* Y2MgZrO6 [P2_1/c, No. 14]: GGA-PBEsol (remark: doubtful: it includes the strain energy of another functional's geometry) E_f -3.45 eV/atom
* BaHg [Pm-3m, No. 221], -1% equibiaxial strain in (001): PBE+D4 N(E) within ~0.2 eV of EF 0.692 states/eV per atom, average Fermi velocity 6.734 10⁵ m/s, total energy per atom referenced to zero strain 1.140 meV atom⁻¹, average of the two in-plane principal stresses (tension taken as positive) -0.516 GPa